Computed values

crystal	space group	case	functional	remark	result
Zn2Ba2P2O	C2/m, #12	-	r2SCAN	-	one-dimensional rms displacement of Ba atoms at 298 K 0.099 Å; one-dimensional rms displacement of Zn atoms at 298 K 0.096 Å; one-dimensional rms displacement of P atoms at 298 K 0.090 Å; one-dimensional rms displacement of O atoms at 298 K 0.103 Å
GeP3	R-3m	-	r2SCAN	-	temperature coefficient of resistivity at room temperature 0.38 % per K; electrical resistivity at 77 K 3.0 μΩ·cm; electrical resistivity ρ at room temperature of a 8 nm wire oriented along the most favourable of the three axes 25 μΩ·cm; current-weighted electron mean free path at room temperature 12 nm; Drude relaxation time at room temperature 12 fs; electronic thermal conductivity from the Wiedemann–Franz law at room temperature 35 W/m-K
SnCs2S3	C2/m, #12	-	r2SCAN+rVV10	-	one-dimensional rms displacement of Cs atoms at 298 K 0.182 Å; one-dimensional rms displacement of Sn atoms at 298 K 0.143 Å; one-dimensional rms displacement of S atoms at 298 K 0.177 Å
cubic HoKRb2F6	-	conduction electrons	HSE06	-	Seebeck coefficient S at room temperature and doping concentration 1e+18 cm⁻³ -412 μV K⁻¹; Seebeck coefficient S at room temperature and doping concentration 1e+19 cm⁻³ -220 μV K⁻¹; Seebeck coefficient S at room temperature and doping concentration 1e+20 cm⁻³ -72 μV K⁻¹
hexagonal lithium antimonide	P63/mmc, #194	-	r2SCAN	-	ω_max 443 1/cm; average phonon frequency 235 1/cm; θ_D (from mean phonon frequency) 452 K; max. phononic bandgap width 27 1/cm; phonon zero-point energy E_ZP 43.8 meV/atom; constant-volume specific heat capacity at 298 K 0.617 J/g·K
PdMg2O4	Cmmm, #65	-	r2SCAN	-	NN Pd–O separation 2.00 Å; NN Mg–O separation 2.12 Å
Eu2GeOsO8	C2, #5	for T = 600 K	r2SCAN	-	wavenumber below which vibrational modes carry 50% of the heat current 53 1/cm; wavenumber below which vibrational modes carry 90% of the heat current 133 1/cm
AgYBaO3	P21/m, #11	for T = 600 K	r2SCAN	-	intragranular κ_lat along the a axis (grain size 100 nm) 1.2 W/m-K; b-axis lattice thermal conductivity of a single 100 nm grain 1.6 W/m-K; phonon thermal conductivity in the c direction inside one 100 nm grain 1.3 W/m-K
ordered FeSe0.5S0.5	P4mm, #99	-	r2SCAN+rVV10	-	magnetic moment per atom 0.00 μB per atom
NiAsO4	I41md	at 600 K	r2SCAN+U	-	frequency below which phonons contribute 50% of κ_L in 100 nm grains 141 1/cm; frequency below which phonons contribute 90% of κ_L in 100 nm grains 383 1/cm
La2O2(O2)	C2/m	electrons	HSE06+SOC	-	Seebeck coefficient S at T = 900 K and doping concentration 1e+18 cm⁻³ -723 μV K⁻¹; Seebeck coefficient S at T = 900 K and doping concentration 1e+19 cm⁻³ -525 μV K⁻¹; Seebeck coefficient S at T = 900 K and doping concentration 1e+20 cm⁻³ -331 μV K⁻¹; Seebeck coefficient S at T = 900 K and doping concentration 1e+21 cm⁻³ -161 μV K⁻¹
NaBS2O8	P2/c, #13	holes	HSE06+SOC	The holes are so heavy that they may hop rather than move in bands, which the calculation assumes	Seebeck coefficient S at T = 600 K and doping concentration 1e+18 cm⁻³ 757 μV K⁻¹; Seebeck coefficient S at T = 600 K and doping concentration 1e+19 cm⁻³ 558 μV K⁻¹; Seebeck coefficient S at T = 600 K and doping concentration 1e+20 cm⁻³ 361 μV K⁻¹; Seebeck coefficient S at T = 600 K and doping concentration 1e+21 cm⁻³ 171 μV K⁻¹
RuZnMg2O6	R3, #146	-	r2SCAN	-	F_vib including zero-point energy at 50 K 67 meV/atom; F_vib including zero-point energy at 100 K 66 meV/atom; F_vib including zero-point energy at 200 K 58 meV/atom; F_vib including zero-point energy at 298 K 44 meV/atom; F_vib including zero-point energy at 600 K -38 meV/atom; F_vib including zero-point energy at 1000 K -201 meV/atom
InMnAg2Se4	I-4, #82	-	r2SCAN+rVV10	without LO-TO splitting	top zone-centre optical mode 238 1/cm
NbLi8O6	P-1, #2	-	r2SCAN and HSE06	-	highest infrared-active longitudinal optical mode frequency 800 1/cm
ZrSe5	Cmcm, #63	conduction electrons	r2SCAN+SOC	The undoped crystal's own electrons and holes change the coefficient by 10 μV/K or more up to 10¹⁸ per cm³ at 300 K, up to 10¹⁹ at 600 K and up to 10²⁰ at 900 K, and the second set's often at heavier doping and lower temperature too. Those values hang on the gap, and on giving electrons and holes the same relaxation time. r2SCAN usually makes a gap too narrow. HSE06 gives these bands a gap of 0.19 eV	highest power factor normalised by the relaxation time at room temperature 18 ×10¹⁰ W/(m K² s); highest power factor normalised by the relaxation time at 600 K 46 ×10¹⁰ W/(m K² s); highest power factor normalised by the relaxation time at 900 K 69 ×10¹⁰ W/(m K² s)
ordered Ba0.2Ca0.8Se	C2/m, #12	for T = 600 K	r2SCAN+rVV10	-	frequency below which phonons contribute 50% of κ_L in 100 nm grains 63 1/cm; frequency below which phonons contribute 90% of κ_L in 100 nm grains 127 1/cm
1:2 ordered perovskite barium calcium tantalate	-	-	r2SCAN	-	energy above the convex hull 0.0 meV/atom; E_coh 6.66 eV/atom; theoretical density 7.21 g/cm^3; spin-orbit-corrected formation energy per atom -3.343 eV/atom
SrGd2O4	Pnma	-	PBEsol	-	ε_inf 4.61; ionic permittivity 19.6; n 2.15; linear birefringence 0.068; R (below E_g) 0.133; high-frequency polarizability α_∞ 13.5 Å³ per formula unit
RhSbSe	P213, #198	conduction electrons	r2SCAN+SOC	The undoped crystal's own electrons and holes change the coefficient by 10 μV/K or more up to 10¹⁸ per cm³ at 600 K and up to 10¹⁹ at 900 K, and the second set's often at heavier doping and lower temperature too. Those values, of which some even have their sign reversed, hang on the gap, and on giving electrons and holes the same relaxation time. r2SCAN usually makes a gap too narrow. HSE06 gives these bands a gap of 1.13 eV	Seebeck coefficient S at room temperature and doping concentration 1e+18 cm⁻³ -685 μV K⁻¹; Seebeck coefficient S at room temperature and doping concentration 1e+19 cm⁻³ -486 μV K⁻¹; Seebeck coefficient S at room temperature and doping concentration 1e+20 cm⁻³ -291 μV K⁻¹; Seebeck coefficient S at room temperature and doping concentration 1e+21 cm⁻³ -114 μV K⁻¹
Ti2SnP3O12	R-3c, #167	-	r2SCAN+U	has imaginary modes	wavenumber of the most imaginary phonon mode -296 1/cm
Ca2FeAlO5 (tetracalcium aluminoferrite)	Ima2, #46	for T = 300 K	r2SCAN+U	-	median phonon MFP for thermal transport 8.8 nm; median group speed of heat-conducting phonon modes 3.7 km s⁻¹; median phonon lifetime (heat-carrying modes) 2.3 ps
MgCaLiSiN3	C2/m, #12	conduction electrons	r2SCAN+SOC	-	Seebeck coefficient S at room temperature and doping concentration 1e+18 cm⁻³ -572 μV K⁻¹; Seebeck coefficient S at room temperature and doping concentration 1e+19 cm⁻³ -374 μV K⁻¹; Seebeck coefficient S at room temperature and doping concentration 1e+20 cm⁻³ -184 μV K⁻¹; Seebeck coefficient S at room temperature and doping concentration 1e+21 cm⁻³ -56 μV K⁻¹
PdCoY2O6	P21/c, #14	for T = 300 K	r2SCAN+U	-	frequency below which phonons contribute 50% of κ_L in 100 nm grains 82 1/cm; frequency below which phonons contribute 90% of κ_L in 100 nm grains 245 1/cm
Ga9Pt2Y3	Immm, #71	-	r2SCAN	-	percentage change in lattice constant a for a volume change of 1% 0.31; percentage b-axis strain at 1% volumetric strain 0.44; relative change in cell parameter c (%) for a relative volume change of 1% 0.25
InCu3BaS4	Ama2, #40	-	r2SCAN+SOC	The undoped crystal's own electrons and holes change the coefficient by 10 μV/K or more up to 10¹⁸ per cm³ at 900 K, and the second set's often at heavier doping and lower temperature too. Those values hang on the gap, and on giving electrons and holes the same relaxation time. r2SCAN usually makes a gap too narrow. HSE06 gives these bands a gap of 2.03 eV	σ/τ (undoped, 600 K) 9.4e-05 ×10¹⁸ per Ω m s; σ/τ (undoped, 900 K) 0.0068 ×10¹⁸ per Ω m s
Cu2CaSr3O6	Cm, #8	-	r2SCAN and HSE06	-	highest infrared-active longitudinal optical mode frequency 639 1/cm
RhYSr3O6	R-3c, #167	inner-shell 3d5/2 electrons of Sr atoms	HSE06	-	BE relative to the VBM 130.37 eV
NbFe2Ba3O9	P-3m1, #164	-	r2SCAN+U	without LO-TO splitting	top zone-centre optical mode 751 1/cm
YAgGe	F-43m	at 600 K	r2SCAN	-	wavenumber below which vibrational modes carry 50% of the heat current 32 1/cm; wavenumber below which vibrational modes carry 90% of the heat current 99 1/cm
InAuTi	F-43m, #216	-	r2SCAN	-	highest infrared-active longitudinal optical mode frequency 213 1/cm
AgPtF5	C2/c	-	r2SCAN+SOC	The undoped crystal's own electrons and holes change the coefficient by 10 μV/K or more up to 10²⁰ per cm³ at 600 K and up to 10²¹ at 900 K, and the second set's often at heavier doping and lower temperature too. Those values, of which some even have their sign reversed, hang on the gap, and on giving electrons and holes the same relaxation time. r2SCAN usually makes a gap too narrow. HSE06 gives these bands a gap of 1.82 eV; The holes are so heavy that they may hop rather than move in bands, which the calculation assumes	σ/τ (undoped, 300 K) 0.00026 ×10¹⁸ per Ω m s; σ/τ (undoped, 600 K) 0.11 ×10¹⁸ per Ω m s; σ/τ (undoped, 900 K) 0.93 ×10¹⁸ per Ω m s